Within DFT (PBEsol), Ni3CdInS2 [No. 166] is found to have a resistivity of a square wire of width 8 nm at 300 K of 32.8 micro-ohm cm.
RuRhAl2 [No. 225] was studied in DFT (PBEsol), where its resistivity of a square wire of width 8 nm at 300 K equals 12.9 micro-ohm cm.
LiCa2NiN2 [No. 47] was studied in DFT (PBEsol), where its resistivity of a square wire of width 8 nm at 300 K equals 3.3 micro-ohm cm.
Within DFT (PBEsol), Li2PtH2 [No. 139] is found to have a resistivity of a square wire of width 8 nm at 300 K of 11.6 micro-ohm cm.
NaMgIn2 [P4/mmm] was studied in DFT (PBEsol), where its resistivity of a square wire of width 8 nm at 300 K equals 12.3 micro-ohm cm.
Within DFT (PBEsol), RhIrBeSi [No. 216] is found to have a resistivity of a square wire of width 8 nm at 300 K of 46.8 micro-ohm cm.
Within DFT (PBEsol), HfMoTc2 [No. 225] is found to have a resistivity of a square wire of width 8 nm at 300 K of 34.6 micro-ohm cm.
BaCo2Ga6Al3 [No. 191] was studied in DFT (PBEsol), where its resistivity of a square wire of width 8 nm at 300 K equals 30.9 micro-ohm cm.
BaRh2P2 [No. 139] was studied in DFT (PBEsol), where its resistivity of a square wire of width 8 nm at 300 K equals 41.8 micro-ohm cm.
ScAs [P63/mmc] was studied in DFT (PBEsol), where its resistivity of a square wire of width 8 nm at 300 K equals 52.1 micro-ohm cm.
SrRh2B2 [No. 139] was studied in DFT (PBEsol), where its resistivity of a square wire of width 8 nm at 300 K equals 46.9 micro-ohm cm.
HfZr2Au [No. 131] was studied in DFT (PBEsol), where its resistivity of a square wire of width 8 nm at 300 K equals 59.1 micro-ohm cm.